DFT results

With DFT (r2SCAN), we obtain for cesium lithium cadmium telluride (CsLiCd3Te4) in No. 160 a calculated band-gap energy of 1.3 eV.
Calculations on Sc3CoC4H in Immm with DFT (r2SCAN) yield an E_f of -0.5 eV per atom.
With r2SCAN+rVV10, we obtain for potassium osmium tantalum oxide (K2OsTaO6) in No. 166 a volumetric mass density of 7.46 g/cm^3, a decomposition energy ΔE_d (compound minus competing phases) of -3 meV per atom and a cohesive energy (E_coh) of 5.84 eV per atom.
Calculations on lutetium cadmium tantalum oxide (LuCd2TaO6) in No. 14 with hybrid DFT (HSE06) yield a total magnetic moment per atom of 0.0 Bohr magnetons per atom.